First-principles data

Ga3CuBa(100) (space group I4mm), slab thickness = 8.8 Å | DFT-PBEsol | work function 3.43 eV
Ru2Mo(0001) (space group P6_3/mmc), slab thickness = 13.0 Å | rMS-RPBEl | work function 4.42 eV
TaNiSi (space group R-3m), (11-20) surface, 3.9 Å film | DFT-r2SCAN | work function 4.36 eV
Ag6Au2Mn(100) (space group C2/m), slab thickness = 11.7 Å | r2SCAN+rVV10 | work function 4.18 eV
Zr6C2N(110) (space group P4_2/mnm), slab thickness = 7.7 Å | DFT-HSE06 | work function 3.28 eV
Hf3Si, (100) film, about 11 Å thick | DFT-HSE06 | work function 3.65 eV
AlSnS2 (space group R-3m), (11-20) surface, 6.9 Å film | HISS | work function 5.87 eV
Al2CuPtRu2(110) (space group P4/mmm), slab thickness = 8.5 Å | vdW-DF-cx | work function 4.77 eV